DFT results

When a Zn atom (neighbours O at 1.91, 1.94, 1.96 and 2.04 Å; nearest metal Zn at 3.13 Å; 2.82 Å from the defect) at an O vacancy holding two H (charge +1; as two H on metals; the missing O was bonded to 2 Ga and 1 Zn; nearest metals Ga at 1.7 Å, Zn at 1.8 Å, Ga at 2.9 Å, Zn at 3.5 Å and Zn at 3.5 Å) in a-GaZnO (Ga:Zn = 1:5) is calculated with r²SCAN (remark: a learned potential made the glass; the isotropic part lacks core polarization; this form is never the stable one in HSE06), the isotropic ⁶⁷Zn hyperfine coupling is -5.6 MHz, the principal ⁶⁷Zn hyperfine value (smallest in size) is -5.4 MHz, the principal ⁶⁷Zn hyperfine value (middle in size) is -5.6 MHz and the principal ⁶⁷Zn hyperfine value (largest in size) is -5.7 MHz.
We ran LAK on r2SCAN geometries on a Zn atom (neighbours O at 1.91, 1.92 and 2.01 Å; H at 1.77 Å; nearest metal Zn at 3.13 Å; 1.77 Å from the defect) at an O vacancy holding two H (charge +1; as two H on metals; the missing O was bonded to 1 Ga and 2 Zn; nearest metals Zn at 1.8 Å, Ga at 2.2 Å, Zn at 2.5 Å, Zn at 3.3 Å and Ga at 3.7 Å) in amorphous InGaZnO4 of low density (5.53 g/cm³) (remark: a learned potential made the glass; the structure isn't a minimum in HSE06; the isotropic part lacks core polarization; this form is never the stable one in HSE06) and found that its isotropic ⁶⁷Zn hyperfine coupling is -33.0 MHz, its principal ⁶⁷Zn hyperfine value (smallest in size) is -21.0 MHz, its principal ⁶⁷Zn hyperfine value (middle in size) is -32.4 MHz and its principal ⁶⁷Zn hyperfine value (largest in size) is -45.6 MHz.
We ran HSE06 on r2SCAN geometries on a Zn atom (neighbours O at 1.97, 2.03, 2.07, 2.13 and 2.14 Å; nearest metal Ga at 2.79 Å; 3.32 Å from the defect) at interstitial H (charge 0; as H on metal; nearest metals Zn at 1.8 Å, Zn at 2.4 Å, Ga at 2.7 Å, Ga at 2.8 Å and In at 3.3 Å) in amorphous In-Ga-Zn oxide (In:Ga:Zn = 1:3:6) (remark: a learned potential made the glass; the structure isn't a minimum in HSE06; the isotropic part lacks core polarization; this form is never the stable one in HSE06) and found that its isotropic ⁶⁷Zn hyperfine coupling is -2.9 MHz, its principal ⁶⁷Zn hyperfine value (smallest in size) is -2.7 MHz, its principal ⁶⁷Zn hyperfine value (middle in size) is -2.9 MHz and its principal ⁶⁷Zn hyperfine value (largest in size) is -3.1 MHz.